Simulation summary

interstitial hydrogen near the SiO2/Si(111) heterointerface, 0.8 Å into Si from interface 1, 2 Si bonds at q = +1, 1 Si bonds at q = -1 by HISS (remark: one site in one model; its depth differs with its charge; the same calculation in HSE06 missed its lab check) → Fermi energy relative to the Si VBM at which charge states +1 and -1 are equally stable 1.20 eV